Computed values

Ca4ZnO5 (space group I4) by DFT-r2SCAN → phonon frequency ω of the mode with the highest Raman intensity 399 1/cm, percentage share of the strongest Raman line in the spectrum's area 32, scattering efficiency of the strongest Raman line 33 ×10⁻⁹ per cm per sr, total Raman scattering efficiency 100 ×10⁻⁹ per cm per sr, average high-frequency dielectric constant ε_∞ 3.77
CoSiO3 (space group Pbca) by r2SCAN+U → highest lattice vibrational frequency 1112 1/cm, highest LO phonon frequency at Γ 1112 1/cm, average phonon frequency ⟨ω⟩ 465 1/cm, Debye temperature Θ_D based on the mean phonon frequency ⟨ω⟩ 892 K, width of the widest forbidden frequency range between phonon bands 110 1/cm, vibrational energy at 0 K 86.5 meV atom⁻¹